r2SCAN on r2SCAN+rVV10 geometries predicts that a free-standing (110) film of 6 cation layers cut from tetragonal (P42/nmc) Hf0.5Zr0.5O2 (indexed on a 3.6 × 3.6 × 5.2 Å cell, Hf and Zr in alternate planes, with 2 NH3 taken up on each face per 26 Å² cell) (remark: not checked against measurements; the bare film is only metastable; it may have no barrier to the lower form; only metastable) has a total-energy change on adsorption per NH3 added to the pristine slab (negative if stabilizing) of -0.800 eV.